[r2SCAN meta-GGA] GaInF₄ in #62: heat of formation = -2.42 eV per atom